DFT results

Pt2Pd4Mg2B in I4/mmm, no. 139
functional: TASK
density of states within about 0.4 eV of the Fermi energy: 0.405 states/eV per atom

Al4Ta2Sc in I4/mmm, no. 139, Cd dopant on a Sc site (Cd_Sc), substitution level 1/4
functional: r²SCAN-L
density of states within about 0.4 eV of the Fermi energy: 0.456 states/eV per atom

Pt3TaCa2Ge4 in P-4m2, no. 115, neutral Pt monovacancy (V_Pt) (8-fold site), periodic cell with 30 atoms
functional: WC
density of states within about 0.4 eV of the Fermi energy: 0.453 states/eV per atom

La2IrRhAu in Pm
functional: r²SCAN-L
density of states within about 0.4 eV of the Fermi energy: 0.630 states/eV per atom
mixing energy relative to La2Rh2Au and La2Ir2Au in the Cmmm structure: -1.551 meV per atom

PdNb2 in Fmmm, no. 69
functional: TM
density of states within about 0.4 eV of the Fermi energy: 0.774 states/eV per atom

SrMo6Se8 in R-3, Ti substituting for Mo, 1 in 12
functional: HISS
remark: doubtful: the average over energy may be far from the value at the Fermi level itself, and can even change the other way
density of states within about 0.4 eV of the Fermi energy: 0.106 states/eV per atom

Co7Ti4Ge6 in Im-3m, no. 229
functional: PBEsol
remark: doubtful: the average over energy may be far from the value at the Fermi level itself, and can even change the other way
density of states within about 0.4 eV of the Fermi energy: 0.768 states/eV per atom

AuIrCa in Imma, no. 74
functional: vdW-DF3-opt2
density of states within about 0.4 eV of the Fermi energy: 0.648 states/eV per atom

SnInSb in P3m1, no. 156, Ga dopant on a Sn site (Ga_Sn), with 16.7% gallium
functional: HSE06
density of states within about 0.4 eV of the Fermi energy: 0.322 states/eV per atom

AgAu3CaSr in C2, no. 5
functional: TM
density of states within about 0.4 eV of the Fermi energy: 0.354 states/eV per atom

TaPt2SSe5 in Cm
functional: HISS
density of states within about 0.4 eV of the Fermi energy: 0.300 states/eV per atom

AlB2-type uranium diboride, La dopant on a U site (La_U), substitution level 1/12
functional: PBEsol
density of states within about 0.4 eV of the Fermi energy: 0.963 states/eV per atom

RhIr2W in Amm2, no. 38, Co dopant on an Ir site (Co_Ir) (site 2 of 3), substitution level 1/16
functional: PBEsol
density of states within about 0.4 eV of the Fermi energy: 0.624 states/eV per atom

Cu7CaO12 in Im-3, no. 204
functional: HISS
density of states within about 0.4 eV of the Fermi energy: 0.208 states/eV per atom

CuPt4La2Si3 in C222, no. 21
functional: BEEF-vdW
density of states within about 0.4 eV of the Fermi energy: 0.534 states/eV per atom

Al9Hf2Sc in P4/mmm, no. 123
functional: HISS
density of states within about 0.4 eV of the Fermi energy: 0.298 states/eV per atom

Pt3NiAl4 in P4/mmm
functional: HSE06
density of states within about 0.4 eV of the Fermi energy: 0.302 states/eV per atom

NiCo2Te4 in I41/amd, neutral Ni-on-Co antisite, 28-atom cell
functional: LDA
density of states within about 0.4 eV of the Fermi energy: 0.474 states/eV per atom

Zn3Zr3N in Fd-3m, no. 227, vanadium dopant on a Zr site, substitution level 1/12
functional: r2SCAN
density of states within about 0.4 eV of the Fermi energy: 0.602 states/eV per atom

Sr3ZnN in R-3m, Ni substituting for Zn, 1 in 7
functional: r²SCAN+rVV10
density of states within about 0.4 eV of the Fermi energy: 0.683 states/eV per atom

Al3Ni5 in Cmmm, no. 65, Ag dopant on a Ni site (Ag_Ni) (next to 6 Al and 7 Ni), substitution level 1/20
functional: r2SCAN
density of states within about 0.4 eV of the Fermi energy: 0.456 states/eV per atom

VTa6C7 in R-3m, no. 166
functional: PBEsol
density of states within about 0.4 eV of the Fermi energy: 0.350 states/eV per atom

Ta3AsP2 in P-6m2, no. 187, S dopant on a P site (S_P), substitution level 1/8
functional: revTPSS
density of states within about 0.4 eV of the Fermi energy: 0.192 states/eV per atom

Ni2Co2Fe3 in R3m, no. 160, Pd dopant on a Ni site (Pd_Ni) (site 2 of 2), with 25% palladium
functional: PBEsol
density of states within about 0.4 eV of the Fermi energy: 1.295 states/eV per atom
spin polarization near E_F: -40.08 %
net magnetic moment of the simulation cell (spin only): 23.65 Bohr magnetons
highest spin magnetic moment among all atomic sites: 2.666 Bohr magnetons